Calculated properties

At the ωB97X-D3(BJ) level, the TS of the ligand exchange In(CH₃)₃(g) + SnCl₄(g) → In(CH₃)₂Cl(g) + Sn(CH₃)Cl₃(g) (along the singlet reaction coordinate) shows a forming Sn–C bond length of 2.85 angstrom and a Mayer bond index for the forming Sn-C bond of 0.29.